According to r2SCAN, an O atom (bonded to 1 In, 1 Ga and 1 Zn; 2.63 Å from the defect) at an O vacancy holding two H (charge +2; as one H on metal and a hydroxyl; the missing O was bonded to 2 In and 1 Ga; nearest metals Ga at 1.7 Å, In at 2.0 Å, In at 2.3 Å, In at 3.6 Å and Zn at 4.6 Å) in amorphous InGaZnO₄ with a low mass density of 4.75 g cm⁻³ (remark: such values missed their lab check; a learned potential made the glass) has a ¹⁷O quadrupolar coupling constant C_Q of -3.69 MHz and a quadrupolar asymmetry of 0.72.